DFT results

We ran r²SCAN on a (11-20) film of PdAu (about 7 Å thick ({110} on the underlying cubic axes)) and found that its work function is 4.85 eV. When a (10-10) film of CrSb (~10 Å thick, outermost Sb replaced by As) is calculated with GGA-PBEsol, the work function is 4.75 eV. We ran PBE+U on the (1 0 0) rutile VO₂ surface (9.2-Å-thick slab) and found that its work function is 5.97 eV. Measurements on VO2 (P21/c) find a work function of 4.81 eV. When the (0001) trigonal Fe₂PtNi₉ surface (#164) (6.2-Å-thick slab) is calculated with r²SCAN, the work function is 5.04 eV.